Within r2SCAN meta-GGA, In$_{5}$NP$_{3}$As (space group Imm2) is found to have a bulk modulus of 75 GPa. ordered Hf$_{0.5}$Zr$_{0.5}$O$_{2}$ (space group Cmmm) was studied in HSE06@PBE, where its theoretical band gap equals 5.67 eV. Within DFT-LDA, α-cristobalite germanium dioxide is found to have a lowest optical phonon at the zone centre (negative if imaginary) of 84.36 cm⁻¹. Within DFT-LDA, ordered Sn$_{0.25}$Si$_{0.75}$ (space group Fmm2) (sheared by +1.8% between the [100] and [001] axes) is found to have a lowest optical phonon at the zone centre (negative if imaginary) of 98.42 cm⁻¹. ordered Si$_{0.5}$Sn$_{0.5}$ (space group P6$_{3}$/mmc) was studied in GGA-PBE, where its formation energy equals 0.40 eV per atom. Within revPBE, Sn$_{2}$CGe (space group R3m) is found to have a density of states within about 0.2 eV of the Fermi level of 0.179 states/eV per atom. Within CHGNet 0.3.0 (machine-learned potential), TiWO$_{5}$ (space group Pmn2$_{1}$) is found to have a volume of 13.5 Å³ per atom. Within optB88-vdW, hcp lutetium is found to have a density of states within about 0.2 eV of the Fermi level of 1.634 states/eV per atom and a mean Fermi velocity of 3.246 10⁵ m/s. Within GGA-PBE, ordered HgSe$_{0.75}$S$_{0.25}$ (space group P$\bar{4}$3m) (in the Cd$_{4}$Se$_{3}$S lattice) is found to have a theoretical band gap of 0.00 eV. AuAg2CuIn (space group R3m) was studied in revTPSS (remark: doubtful), where its density of states within about 0.2 eV of the Fermi level equals 0.269 states/eV per atom. LiVF$_{3}$ (space group R$\bar{3}$) (-3% (0001) biaxial strain) was studied in GGA-PBEsol, where its largest spin moment on one atom equals 1.725 μB, its energy relative to the unstrained cell equals 5.338 meV/atom and its mean in-plane stress, positive in tension equals -2.967 GPa. Within r2SCAN meta-GGA, Cs3CuS (space group P63/mmc) is found to have a hole mass (harmonic mean over directions) of 3.415 m_e. Mg$_{3}$S$_{2}$Se (space group P3m1) was studied in GW (G₀W₀@PBE), where its theoretical smallest direct gap equals 4.503 eV. HfMoN2 (space group P-6m2) (at 10 GPa) was studied in r2SCAN meta-GGA, where its density of states within about 0.2 eV of the Fermi level equals 0.249 states/eV per atom and its mean Fermi velocity equals 2.397 10⁵ m/s. LaNaOS (space group P4/nmm) was studied in PBE+D3(BJ), where its hole mass (harmonic mean over directions) equals 0.730 m_e. MoVS$_{2}$Se$_{2}$ (space group P$\bar{6}$m2) was studied in PBE+D3(BJ), where its lattice constant a equals 3.217 Å, its lattice constant c equals 12.02 Å, its density equals 5.685 g/cm³ and its mean distance to the nearest neighbour equals 2.438 Å.